DFT results

Crystal; Theory; Effective work of adhesion min(W_sep, 2γ_metal) [J/m^2]
Bi(0001) in contact with MoN(10−11); r2SCAN+rVV10; 0.48